At the r²SCAN level, Ga5 Ge1 Ti2 (space group P4_2/nnm) shows a density of 6.95 g cm⁻³, an energy relative to competing phases of 33 meV atom⁻¹, a cohesive energy per atom of 3.78 eV/atom and a N(EF) of 0.25 per eV per atom.